We ran r2SCAN on P substituting for Al at the Σ9 (221)[1-10] symmetric tilt grain boundary in CsCl-type NiAl (replacing aluminum 2.2 Å from the grain-boundary plane, one solute atom for every 0.74 nm²) (remark: not checked against measurements) and found that its solute segregation energy, referenced to a substitutional site in bulk NiAl (negative values favour segregation) is -0.72 eV.